With r2SCAN+U, we obtain for Na₂Cr₃Si₂O₈ in P4 (remark: the magnetic order is undecided) a largest local moment of 3.14 Bohr magnetons, a saturation magnetisation μ_0M_s of 0.25 T and an energy of the lowest non-ferromagnetic order relative to the ferromagnetic state of -170 meV per magnetic atom.

Calculations on Ta₅PtB₂ in I4/mcm with DFT (PBE) yield a magnetization M of 0.0 μB/atom.

Calculations on Rb₂CrVF₆ in I4/mmm with r2SCAN+U yield a magnetization M of 0.0 μB/atom.

With r2SCAN with spin-orbit coupling in second variation, we obtain for 2H-barium manganite in P6₃/mmc a μ_orb of the most magnetic atom (r2SCAN) of -0.012 Bohr magnetons.